Calculations on silicon-site gallium (Ga$_{\mathrm{Si}}$) in ordered Ge$_{1.5}$Si$_{1.5}$N$_{4}$ (R3, No. 146) (substituted fraction x = 1/6) with LDA (remark: doubtful: it includes the strain energy of another functional's geometry) yield a substitution energy of 2.9 eV.
Calculations on Mn substituting for Nb (3-fold site) in Ta2Nb2C3 (R3m) (1 in 8) with PBEsol yield a substitution energy of 1.2 eV.
With BLYP, we obtain for tantalum-site hafnium (Hf$_{\mathrm{Ta}}$) in Ta$_{2}$O$_{5}$ (Pbam, No. 55) (substituted fraction x = 1/8) (remark: doubtful: it includes the strain energy of another functional's geometry) a substitution energy of 0.7 eV.
With PBE, we obtain for gallium-site indium (In$_{\mathrm{Ga}}$) (14-fold site) in Li$_{2}$RhPtGa$_{4}$ (R-3m, No. 166) (in-plane biaxial strain of +2%, (0001) orientation (pseudocubic {111}), 1-in-16 substitution) a substitution energy of 0.3 eV.
With r2SCAN+rVV10, we obtain for sulfur-site phosphorus (P$_{\mathrm{S}}$) (site 3 of 4) in ordered Zr$_{0.5}$Ti$_{0.5}$SeS (P3m1, No. 156) (substituted fraction x = 1/12) (remark: doubtful: it includes the strain energy of another functional's geometry) a substitution energy of 2.9 eV.
With PBEsol, we obtain for scandium-site magnesium (Mg$_{\mathrm{Sc}}$) (site 5 of 5) in InSc$_{5}$N$_{5}$Sb (P3m1, No. 156) (substituted fraction x = 1/15) (remark: doubtful) a substitution energy of 2.5 eV.
With PBE, we obtain for aluminum-site zinc (Zn$_{\mathrm{Al}}$) in RhCuAl$_{4}$ (I422, No. 97) (substituted fraction x = 1/16) a substitution energy of 0.5 eV.
Calculations on substitutional niobium (Nb$_{\mathrm{Fe}}$) in bcc Fe (substituted fraction x = 1/32) with MACE-MPA-0 (machine-learned potential) yield a substitution energy of -0.1 eV.